First-principles data

Calculations on the Ar–Sc pair (neutral atoms, isolated) (head-on impact, CM-frame energies, lowest electronic state obtained) with scalar-relativistic CCSD(T) (remark: not checked against measurements) yield a distance of closest approach at 1000 eV of 0.4713 Å and a distance of closest approach at 3000 eV of 0.3069 Å.

With scalar-relativistic PBE0, we obtain for the Mg–Ru pair (neutral atoms, isolated) (head-on impact, CM-frame energies, lowest electronic state obtained) (remark: not checked against measurements) a distance of closest approach at 1000 eV of 0.504 Å and a distance of closest approach at 3000 eV of 0.3346 Å.

With scalar-relativistic ωB97M-V, we obtain for the Cu–I pair (neutral atoms, isolated) (head-on impact, CM-frame energies, lowest electronic state obtained) (remark: not checked against measurements) a distance of closest approach at 1000 eV of 0.636 Å and a distance of closest approach at 3000 eV of 0.4567 Å.

With scalar-relativistic PBE0, we obtain for an isolated pair of neutral Co and Ge atoms (lowest electronic state found, head-on collision, by centre-of-mass energy) (remark: not checked against measurements) a distance of closest approach at 1000 eV of 0.547 Å and a distance of closest approach at 3000 eV of 0.3863 Å.

Calculations on the S–Pb pair (neutral atoms, isolated) (head-on impact, CM-frame energies, lowest electronic state obtained) with scalar-relativistic Hartree-Fock (remark: not checked against measurements) yield a distance of closest approach at 300 eV of 0.858 Å, a distance of closest approach at 1000 eV of 0.615 Å and a distance of closest approach at 3000 eV of 0.4285 Å.

With scalar-relativistic ωB97M-V, we obtain for an isolated pair of neutral Zn and Te atoms (lowest electronic state found, head-on collision, by centre-of-mass energy) (remark: not checked against measurements) a distance of closest approach at 1000 eV of 0.640 Å and a distance of closest approach at 3000 eV of 0.4589 Å.

Calculations on the Nb–In pair (neutral atoms, isolated) (head-on impact, CM-frame energies, lowest electronic state obtained) with scalar-relativistic LDA (remark: not checked against measurements) yield a distance of closest approach at 1 eV of 2.054 Å, a distance of closest approach at 3 eV of 1.947 Å, a distance of closest approach at 10 eV of 1.732 Å, a distance of closest approach at 30 eV of 1.485 Å, a distance of closest approach at 100 eV of 1.192 Å and a distance of closest approach at 300 eV of 0.934 Å.

With scalar-relativistic CCSD(T), we obtain for the Si–Nb pair (neutral atoms, isolated) (head-on impact, CM-frame energies, lowest electronic state obtained) (remark: not checked against measurements) a distance of closest approach at 1000 eV of 0.519 Å and a distance of closest approach at 3000 eV of 0.3459 Å.